DFT results

Within DFT-PBE, ScAsGa4Al2N8 (I-4m2) is found to have a V/N of 12.3 Å³/atom.
Within DFT-PBE, Nb4Ta2CN2 (C2) (-0.5% [001] uniaxial strain) is found to have a V/N of 13.6 Å³/atom.
MoWSSe3 (P3m1) was studied in PBE+D3(BJ), where its V/N equals 19.2 Å³/atom.
Within DFT-PBE, Ti3Hf (Pmmm) is found to have a V/N of 18.7 Å³/atom.